Simulation summary

Task: estimate the r²SCAN, against HSE06's band edges result for N incorporated on the O sublattice (N_O) in Cu7GaAl6O14 (#148).
Answer: defect's acceptor level, above the valence-band top 0.69 eV, defect's deepest level, from the nearer band edge 0.69 eV, peak of the defect's emission 2.49 eV and defect's classical barrier to capture 9.17 eV

Task: estimate the r²SCAN+rVV10 result for Tm2CS (#166).
Answer: formation energy -1.65 eV per atom

Q: What does r²SCAN give for CoNi12Ga3 (#229)?
A: The largest atomic moment is 2.23 μB, the magnetisation is 0.50 T, the size of the spin polarisation at Fermi level is 70 % and the lead of parallel spins over the best other order is 23 meV per magnetic atom.

Q: What does r²SCAN give for Er2Ru2Sn (C2/c)?
A: The shear modulus is 42 GPa and the Young's modulus is 111 GPa.

Task: estimate the r²SCAN result for double perovskite La2MgZrO6.
Answer: computed least direct gap 4.81 eV

Task: estimate the r²SCAN+U result for a neutral Ni vacancy defect (v_Ni) in Ni13FeO14 (#2) (under nickel-rich conditions).
Answer: formation energy 0.59 eV

Task: estimate the r²SCAN result for YBiSc2(BO3)4 (#2).
Answer: depth of the self-trapped electron's level 2.42 eV, electron self-trapping energy 0.81 eV and self-trapping energy of an electron on a metal or metalloid 0.81 eV

Task: estimate the HSE06 result for BiHf4Zr3O16 (#1).
Answer: computed band gap with spin-orbit coupling 1.74 eV

Task: estimate the r²SCAN result for Sr4HfO6 (R-3c).
Answer: volume 15.7 Å³ per atom

Q: What does derived from HSE06, and from the study of doping limits (r²SCAN, against HSE06's band edges) give for Ag3Zn2TaO6 (#12)?
A: The span between the two doping limits is 0.98 eV.

Task: estimate the r²SCAN+rVV10 result for Pr2SeS2 (Pnma).
Answer: density 5.62 g/cm³ and energy above competing phases -9 meV/atom

Task: estimate the r²SCAN+U result for GdCuMg2Mo6O16 (#156) (remark: the magnetic order is undecided).
Answer: net magnetic moment 0.27 μB per atom

Q: What does DD-r²SCANH with spin-orbit coupling give for CuGa3P2S2 (#115)?
A: The computed band gap is 1.85 eV.

Q: What does r²SCAN give for the Mn3FeCo4Bi2(001) surface (#139)?
A: The work function is 3.84 eV.

Task: estimate the r²SCAN result for Sc6Ni3Zn2 (I4/mmm) (remark: the magnetic order is undecided).
Answer: largest atomic moment 0.26 μB, magnetisation 0.05 T, size of the spin polarisation at Fermi level 12 % and lead of parallel spins over the best other order 0.0 meV per magnetic atom

Q: What does r²SCAN give for Zr2Si3S (Cmcm)?
A: The formation energy is -1.00 eV per atom.